When chalcopyrite CuAlSe₂ (No. 122) is calculated with SCAN (remark: doubtful: it includes the strain energy of another functional's geometry), the formation energy is -0.72 eV per atom.